First-principles data

Compound & System & Functional & Remark & Result \\
\hline
gas-phase reaction Mg(dmap)2 + H2O → Mg(OH)(dmap) + Hdmap & dmap: 1-dimethylamino-2-propoxo & ωB97M(2)//PBE0-D3(BJ) & not checked against measurements; the saddle lies below the separated products; the reactants first form a complex; the barrier from the reactants' complex may be much higher & apparent enthalpy barrier of the single step at 298 K, relative to infinitely separated reactants -70.3 kJ/mol \\
gas-phase reaction TeH(vinyl) → Te + C2H4 & - & r2SCAN-D4//PBE0-D3(BJ) & not checked against measurements; the products need a change of spin & enthalpy of activation at 298 K (one step) 116.7 kJ/mol \\
homogeneous gas-phase silylation step SiH$_{2}$Cl$_{2}$ + Si$_{2}$H$_{6}$ → SiH$_{3}$SiH$_{2}$Cl + SiH$_{3}$Cl & - & CCSD(T)//ωB97X-D3(BJ) & not checked against measurements & enthalpy barrier at 298 K with respect to the free reactants on the singlet potential energy surface 245.4 kJ/mol \\
gas-phase reaction Sn(OMe)4 + HF → SnF(OMe)3 + MeOH & - & CCSD(T)//PBE0-D3(BJ) & not checked against measurements; the saddle lies below the separated products; the reactants first form a complex; the barrier from the reactants' complex may be much higher & apparent enthalpy barrier of the single step at 298 K, relative to infinitely separated reactants -30.5 kJ/mol \\
the gas-phase reaction Al(CH3CH(CH2)CH3)2(iPr-amd) → AlH(CH3CH(CH2)CH3)(iPr-amd) + CH3C(CH2)CH3 & iPr-amd: N,N'-diisopropylacetamidinate & rev-vdW-DF2//PBE0-D3(BJ) & the same calculation in ωB97M-V missed its lab check on main-group barriers & activation enthalpy at 298 K (one step) 164.7 kJ/mol \\
gas-phase reaction Zn(iPr-amd)(C2H5) → ZnH(iPr-amd) + C2H4 & iPr-amd: N,N'-diisopropylacetamidinate & r2SCAN+rVV10//PBE0-D3(BJ) & the same calculation in ωB97M-V missed its lab check on main-group barriers & activation enthalpy at 298 K (one step) 172.2 kJ/mol \\
gas-phase reaction Hf(NMe2)3(StBu) → Hf(NMe2)3(SH) + Me2C=CH2 & - & PBE0-D3(BJ) & not checked against measurements & enthalpy of activation at 298 K (one step) 206.5 kJ/mol; single-step entropy of activation, ΔS‡, at 298 K and 1 bar 23 J/(mol K) \\
gas-phase reaction Si(OiPr)4 → Si(OH)(OiPr)3 + propene & - & ωB97M-V//PBE0-D3(BJ) & not checked against measurements & enthalpy of activation at 298 K (one step) 249.1 kJ/mol; Gibbs free energy of activation at 298 K and 1 bar (one step) 243 kJ/mol; Gibbs free energy of activation at 500 K and 1 bar (one step) 239 kJ/mol; Gibbs free energy of activation at 700 K and 1 bar (one step) 234 kJ/mol \\
gas-phase oxidative addition MoCp2 + NH3 → MoH(NH2)Cp2 & - & PW6B95-D3(BJ)//ωB97X-D3(BJ) & the same calculation in ωB97M-V missed its lab check on activation energies & activation enthalpy ΔH‡ at 298 K for the triplet pathway from isolated reactants 147.7 kJ/mol \\
gas-phase reaction Si(NEt2)4 + NH3 → Si(NH2)(NEt2)3 + HNEt2 & - & r2SCAN-D4//PBE0-D3(BJ) & not checked against measurements; the barrier from the reactants' complex may be much higher & apparent enthalpy barrier of the single step at 298 K, relative to infinitely separated reactants 171.0 kJ/mol \\
gas-phase reaction SnMe3(vinyl) → SnHMe3 + C2H2 & - & CCSD(T)//PBE0-D3(BJ) & not checked against measurements & enthalpy of activation at 298 K (one step) 333.4 kJ/mol \\
the gas-phase reaction MoO2Br2 + cyclo[OSiH2OSiH2] → MoO2(OSiH2OSiH2Br)Br & second reactant: a molecular model of a siloxane ring of two Si; surface modeled: silica & PW6B95-D3(BJ)//ωB97X-D3(BJ) & not checked against measurements & enthalpy barrier at 298 K with respect to the free reactants on the singlet potential energy surface -5.7 kJ/mol \\